DFT results

[HSE06] Al2O3 on Si(001), Al atom (bonded to 4 O at 1.73 to 1.78 Å; 6.9 Å into the amorphous Al2O3 from the interface) in a stack (remark: one small model of the interface): IAO atomic charge of aluminum in the electronic ground state = 1.37 e
[LAK ΔSCF on r2SCAN geometries] amorphous form of InGaZnO4, Zn atom (neighbours O at 1.94, 1.97 and 1.98 Å; H at 1.62 Å; nearest metal Ga at 2.91 Å; 1.62 Å from the defect) at interstitial H (charge -1; as H on metal; nearest metals Zn at 1.6 Å, Ga at 1.7 Å, Zn at 3.0 Å, Zn at 3.2 Å and Ga at 3.3 Å) (remark: not checked against measurements; a learned potential made the glass; usually not the lowest form at this charge; without the cell's charged background, about 0.2 eV higher per unit of positive charge): Zn 2p core-level shift (CLS) from the mean Zn binding energy in the pristine film = -0.06 eV
[HSE06] silicon-I, Sn_{Si}-C_{i} pair, most favourable atomic arrangement for each defect charge: change in defect formation energy at -1.5% volumetric strain under hydrostatic deformation, charge state +1, Fermi level at the VBM = 189 meV, change in defect formation energy at +1.5% volumetric strain under hydrostatic deformation, charge state +1, Fermi level at the VBM = -185 meV, formation energy shift for q = +1 at EF = EV under -2% in-plane biaxial strain on (001), energetically preferred orientation = 80 meV, formation energy shift for q = +1 at EF = EV under +2% in-plane biaxial strain on (001), energetically preferred orientation = -311 meV, change in defect formation energy at -1% strain under uniaxial stress along [110] for charge state +1, most favorable orientation, Fermi level at the VBM = 10 meV, change in defect formation energy at +1% strain under uniaxial stress along [110] for charge state +1, most favorable orientation, Fermi level at the VBM = -108 meV
[RPBE//r2SCAN+rVV10] bare Pt(111) surface, reaction MoO2Br2 → MoO2Br* + Br*, surface cell area 1.07 nm² (remark: r2SCAN+rVV10 missed its lab check on barriers; its electronic state is in doubt; the adsorbed molecule has a nearly broken bond): ETS − EIS, with the adsorbed state as initial state (IS) = 0.66 eV
[r2SCAN] amorphous ternary oxide containing indium and zinc in a mole ratio of 1 to 1, Zn atom (bonded to 4 O; 3.62 Å from the defect) at interstitial H (charge -1; as H on metal; nearest metals In at 1.8 Å, In at 2.0 Å, In at 2.9 Å, In at 2.9 Å and In at 3.0 Å) (remark: such values missed their lab check; a learned potential made the glass; usually not the lowest form at this charge): C_Q(⁶⁷Zn) = 21.8 MHz, asymmetry ηQ of the quadrupole coupling tensor = 0.56
[ωB97M-V//PBE0-D3(BJ)] gas-phase reaction BH2N(CH3)2 → BH2N(CH2)(CH3) + H (remark: not checked against measurements): heat of reaction, ΔH, at 298 K = 390.8 kJ mol⁻¹
[CCSD(T)//ωB97X-D3(BJ)] gas-phase formation of SiH2ClCH3 and Al(CH3)2Cl from SiH2Cl2 and Al(CH3)3 via ligand exchange (remark: not checked against measurements): enthalpy barrier at 298 K with respect to the free reactants on the singlet potential energy surface = 66.3 kJ mol⁻¹
[RPBE on r2SCAN+rVV10 geometries] one gallium atom on an unsupported 1T-HfS2 monolayer with two sulfur vacancies, one on each side, at the closest possible distance (remark: not checked against measurements; may not be converged; assumes that the spin changes freely): through-sheet diffusion barrier from where the atom lands = 0.84 eV